DFT results

Calculations on ordered Sn₀.₅Si₀.₅Te (space group Cm) with r²SCAN+rVV10 yield a net magnetic moment μ of 0.00 μ_B/atom.
Calculations on SnPTe₃(0001) (space group R3̄) with r²SCAN+rVV10 yield a specific surface energy of 0.13 J m⁻².
Calculations on CaY5P2S4 (space group C2/m) with r²SCAN yield a lowest plasma energy Ep over electric-field directions of 4.42 eV, a ratio of the two largest principal plasma energies (smaller/larger) of 0.90, a solar absorptivity of a planar surface of 47 %, a luminous transmittance in daylight (10 nm film) of 90 %, a localized surface plasmon resonance quality factor −ε1/ε2 at 633 nm of 0.07 and a reflectance (633 nm) of 19 %.
Calculations on MoRe (space group Pm3̄m) with isotropic Eliashberg theory in r²SCAN yield an isotropic Eliashberg Tc (r2SCAN) of 18.0 K. When MoRe (D8b, P42/mnm) is measured, the superconducting temperature is 7.8 K.
With the Bethe-Salpeter equation (on r²SCAN's bands), we obtain for Rb₂AgAsSe₄ (space group Fddd) a S1 exciton binding energy (BSE) of 0.452 eV and a splitting between the lowest singlet and the first non-dark singlet of 0.000 meV.
With r²SCAN, we obtain for HfTa₂C₂ (space group Immm) a modulus of elasticity in shear of 145 GPa and a Young's modulus of 359 GPa.
With Boltzmann equation in PET-MAD, on a structure that the potential relaxed and DFT didn't, we obtain for Cs₂PbSn (space group I4₁22) (temperature: 300) a mean lattice thermal conductivity κL at 300 K (BTE, machine learning potential) of 0.25 W m-1 K-1, a phonon thermal conductivity in the direction of highest conductivity at 300 K from Boltzmann transport calculations with an ML potential of 0.25 W m-1 K-1, a smallest principal value of the MLIP-based BTE lattice thermal conductivity tensor at 300 K of 0.24 W m-1 K-1, a lattice thermal conductivity anisotropy ratio κ_max/κ_min at 300 K (BTE, machine-learned potential) of 1.04, a directionally averaged lattice thermal conductivity κL of the isotopically pure crystal at 300 K from the phonon BTE with an ML potential of 0.25 W m-1 K-1 and a mean ratio of phonon linewidth to phonon frequency at 300 K from the Boltzmann equation with MLIP force constants of 3.60 %.
Calculations on ordered Hf₀.₅Ti₀.₅O₂ (space group P1̄) with r²SCAN+rVV10 yield a modulus of elasticity in shear of 73 GPa and a Young's modulus of 193 GPa.
Calculations on TiZn₂Al (space group P4/mmm) (spin-orbit: if heavy) with r²SCAN yield a ρph(300 K) along the best-conducting direction (r2SCAN, SOC-corrected where applicable) of 9.04 μΩ-cm, a resistivity anisotropy ρ_max/ρ_min (r2SCAN, with any spin-orbit correction) of 1.31, an electron-phonon resistivity at 77 K in the Ziman approximation of 1.05 μΩ-cm, a phonon-limited TCR at 300 K (r2SCAN, including any SOC correction) of 0.389 % per K, an electron transport relaxation time τtr at 300 K (Drude model, r2SCAN, incl. any SOC correction) of 22.7 fs and a plasma frequency (r2SCAN, with any SOC correction) of 4.69 eV.
Calculations on Ca₂BAsN₄ (space group I4̄) with r²SCAN yield a formation energy of -0.77 eV per atom.
With HSE, we obtain for Mg₄P₆ON₁₂ (space group I4̄3m) a computed band-gap energy of 5.33 eV.
Calculations on InSbSeS₂ (space group Pnma) with HSE06+D3 yield a highest Γ-point phonon frequency without LO–TO splitting (HSE06) of 331 cm^-1, a dS/dΩ of the strongest Raman line with ω > 50 cm⁻¹ (HSE06) of 7882.5 10⁻⁹ per cm and steradian, a fraction of the total integrated Raman intensity in the strongest peak (HSE06) of 22 %, a HSE06 differential Raman cross section per unit volume summed over all non-LO lines above 50 cm⁻¹ of 36311.1 10⁻⁹ per cm and steradian and a HSE06 Raman shift of the most intense line of 194 cm^-1.
Calculations on SrCu₉Zn₄ (space group I4/mcm) with r²SCAN yield a modulus of elasticity in shear of 37 GPa and a Young's modulus of 99 GPa.
Calculations on half-Heusler MgCuSb (space group F4̄3m) with phonons alone in r²SCAN, at 300 K yield an electronic mean free path ℓ at T = 300 K of 27.4 nm.
With r²SCAN, we obtain for Y₂W₃O₁₂ (yttrium tungstate) (space group Pba2) a lattice contribution to the thermal conductivity along a at 300 K (Boltzmann transport, r2SCAN functional) of 1.00 W m-1 K-1, a lattice thermal cond. κ_latt ∥ b (T = 300 K, r2SCAN, Boltzmann eq.) of 1.06 W m-1 K-1, a c-axis phonon thermal conductivity κph at T = 300 K (Boltzmann transport equation, r²SCAN meta-GGA) of 0.87 W m-1 K-1, a κ-weighted median phonon MFP (r2SCAN, BTE, 300 K) of 18.3 nm, an average lattice thermal conductivity κL at 300 K without isotope scattering (Boltzmann transport equation, r2SCAN) of 0.98 W m-1 K-1 and a 4ph scattering rate Γ_4ph normalised by the total rate for heat-carrying modes at 300 K (BTE with r2SCAN force constants) of 34.5 %.
With r²SCAN, we obtain for SnSb₄As₃ (space group P3̄m1) a current spin polarization P (majority minus minority) of 0.00 %, a lowest plasma frequency ωp along any direction of 1.76 eV, a largest principal value of the plasma frequency tensor of 1.85 eV, a resistivity × mean free path (ρλ) of 94.7 10⁻¹⁶ Ω m², a (ρλ)_min (best transport axis) of 89.7 10⁻¹⁶ Ω m² and a ρλ along the worst axis of 97.4 10⁻¹⁶ Ω m².
Calculations on LuTaP₂ (space group P6₃/mmc) (temperature: 300) with r²SCAN yield a 4ph scattering rate Γ_4ph normalised by the total rate for heat-carrying modes at 300 K (BTE with r2SCAN force constants) of 37.4 % and a κ-weighted median phonon MFP (r2SCAN, BTE, 300 K) of 135.1 nm.
With phonons at Γ and the response to a field (r²SCAN), we obtain for ZnSb₂ (space group P4₁2₁2) (temperature: 900, bands: hse06, carriers: electrons, doping: 19) an εs (AMSET input) of 13.6 and an effective polar-optical-phonon (POP) energy of 20 meV.
Calculations on MoO₂F₂ (molybdenum difluoride dioxide) (space group Fmm2) with r²SCAN+rVV10 yield a density of 4.37 g/cc, an energy above the convex hull of competing phases of -32 meV per atom and an atomization energy per atom of 5.15 eV per atom. Measurements on MoO2F2 (phase not stated) find a density of 3.494 g/cm³ (298 K).
Calculations on Ho₆IrO₁₂ (space group R3̄) with r²SCAN yield a density of 9.07 g/cc and an energy above the convex hull of competing phases of -27 meV per atom.
With r²SCAN+rVV10, we obtain for Cs₄In₄O₇ (space group C2) a bulk modulus K of 51 GPa.
Calculations on KMgBr₃ (space group Pnma) with r²SCAN+rVV10 yield a density of 3.62 g/cc, an energy above the convex hull of competing phases of -16 meV per atom and an atomization energy per atom of 3.28 eV per atom.
Calculations on NbFeSb (niobium iron antimonide) (space group F4̄3m) (temperature: 300, bands: hse06, carriers: electrons, doping: 19) with AMSET without the carriers' screening of phonons (r²SCAN's bands fitted to HSE06's, with spin-orbit coupling) yield a Seebeck coefficient calculated with AMSET at 300 K and an electron concentration of 10¹⁹ cm⁻³ of -223 μV/K, a maximum n-type power factor at 300 K (AMSET) of 25.1 μW/(cm K²), an AMSET-calculated best-axis power factor (PF) at 300 K, maximized over electron concentration of 25.1 μW/(cm K²), a thermoelectric power factor (PF) anisotropy ratio, best/worst axis, with electron doping optimised for the best axis (AMSET, T = 300 K) of 1.0 and a peak dimensionless figure of merit for electron carriers at 300 K with an assumed phonon thermal conductivity κph of 0.53.
Calculations on RbPrCdSe₃ (space group Cmcm) with r²SCAN+rVV10 (remark: 4f moments left out) yield a net magnetic moment μ of 0.00 μ_B/atom.
With HSE, we obtain for InGa₂N₃ (space group Pna2₁) a computed band-gap energy of 2.17 eV.
Calculations on NaBa₂SrTi₂Ta₂O₁₂ (space group P4̄m2) (element: O, hole: whole) with r²SCAN, with a whole hole yield a position of the first maximum in the first derivative of the full-core-hole O K-edge XAS spectrum of 530.7 eV, an O K-edge first-peak energy with a full core hole of 532.2 eV, an absorption cross-section at the first O K-edge peak with a full core hole of 0.742 Mb and a photon energy of the most intense O 1s NEXAFS resonance with a full core hole of 536.9 eV.
With r²SCAN, we obtain for Dy₂IrAu (space group Fm3̄m) a formation energy of -0.93 eV per atom.
Calculations on GaSO₃Cl₂F (space group Cm) with r²SCAN+rVV10 yield a net magnetic moment μ of 0.00 μ_B/atom.
Calculations on Sr₃La₂Te₁₀ (space group I4/mmm) with rev-vdW-DF2 yield a density of 6.08 g/cc, an energy above the convex hull of competing phases of 73 meV per atom and an electronic DOS g(EF) of 0.34 per eV per atom.
With GGA-PBEsol, we obtain for ZnZr₂WO₈(001) (space group I4̄2m) a specific surface energy of 0.46 J m⁻².
With r²SCAN+rVV10, we obtain for Mg₆Se₇ (space group P3̄m1) a mean atomic volume of 21.1 Å³/atom.
Calculations on Ca4GeSi3N8 (space group P-4) with r²SCAN yield a density of 3.63 g/cc, an energy above the convex hull of competing phases of 20 meV per atom and an atomization energy per atom of 5.30 eV per atom.